crystal, symmetry, system, theory, relative change in the (001) interplanar spacing [%]
Sc2BC2, "I4/mmm, No. 139", -0.75% biaxial strain parallel to (001), PBEsol, 0.133
NbMoCr2N2, "P4mm, No. 99", -1% biaxial strain parallel to (001), r2SCAN, 0.553
CuAu-ordered GaP0.5As0.5, -, -2% biaxial strain parallel to (001), PBEsol, 1.765
Ta2MnCuPt12, I4/mmm, -1% biaxial strain in the (001) plane, PBEsol, 1.167
Hf4CoNi3Ge4, "I-42m, No. 121", +2% biaxial strain parallel to (001), r2SCAN, -1.518
Mo2Al3, "I4/mmm, No. 139", -1.2% biaxial strain parallel to (001), r2SCAN, 1.026
NpFe2Si2, "I4/mmm, No. 139", +3% biaxial strain parallel to (001), PBEsol, -2.274
Hf4NbC4, "I4/m, No. 87", -1% biaxial strain parallel to (001), r2SCAN, 0.682
Ti5MoCo4, P4/mmm, +2.25% biaxial strain in the (001) plane, r2SCAN, -1.440
FeCo2Ni, "I-4m2, No. 119", -1.6% biaxial strain parallel to (001), PBEsol, 1.918
chalcopyrite copper aluminum disulfide, -, +0.5% biaxial strain parallel to (001), HSE06, -0.676
Y2Pd3ZnSi4, P-4m2, +1% biaxial strain in the (001) plane, r2SCAN, -1.256